DFT results

| Compound | Symmetry | System | Theory | Remark | ¹⁷O A-tensor eigenvalue of smallest magnitude [MHz] | Intermediate-magnitude principal value of the ¹⁷O hyperfine tensor [MHz] | ¹⁷O HFC principal value A_ii (greatest in magnitude) [MHz] | Core-polarization contribution to the ¹⁷O isotropic hyperfine coupling constant [MHz] |
|---|---|---|---|---|---|---|---|---|
| monoclinic hafnium(IV) oxide | P21/c | (Cu_i + Sr_Hf) complex, charge 0, spin 1/2, about C1 symmetry, nucleus: O with 1 Cu at 1.93 Å and 3 Hf at 2.12 to 2.21 Å, 1.93 Å from the atom with the most spin | HSE06 | - | -24.4 | -24.7 | -73.6 | 13.0 |
| β-Ga2O3 | C2/m | Fe on Ga's site next to Mg on Ga's site, charge -1, spin 5/2, on the Ga site with 6 O at a mean 2.00 Å and the Ga site with 6 O at a mean 2.00 Å, about C1 symmetry, nucleus: O with 2 Ga at 1.84 to 1.97 Å, 1 Fe at 2.07 Å and 1 Mg at 2.14 Å, 2.07 Å from the atom with the most spin | HSE06 | - | -8.12 | -8.77 | -16.2 | 2.17 |
| α-aluminum(III) oxide | R-3c | Au_Al defect, charge -1, spin 1/2, about C1 symmetry, nucleus: O with 3 Al at 1.82 to 1.96 Å and 1 Au at 2.26 Å, 2.26 Å from the atom with the most spin | HSE06 | - | -36.5 | -36.6 | -90.5 | 14.3 |
| baddeleyite (zirconium(IV) oxide) | - | (Ta_Zr + Mg_Zr) complex, charge -2, spin 1/2, about C1 symmetry, nucleus: O with 1 Ta at 2.02 Å and 2 Zr at 2.09 to 2.14 Å, 2.02 Å from the atom with the most spin | HSE06 | - | -1.57 | 5.60 | 7.57 | 0.18 |
| alpha-quartz GeO2 | P3121 | F on O's site next to Y on Ge's site, charge +1, spin 1/2, about C1 symmetry, nucleus: O with 1 Ge at 1.80 Å and 1 Y at 2.63 Å, with the most spin | HSE06 | - | 90.6 | 94.3 | -317 | 116 |
| hafnium zirconate (HfZrO4) | Pc | (Y_Hf + Mg_Hf) complex, polar orthorhombic phase, Hf and Zr in alternate (001) planes, charge 0, spin 1/2, about C1 symmetry, nucleus: O with 2 Hf at 2.09 to 2.13 Å, 1 O at 2.17 Å and 1 Zr at 2.21 Å, 2.17 Å from the atom with the most spin | HSE06 | a lower, rearranged state exists | -1.82 | -2.28 | -179 | 50.4 |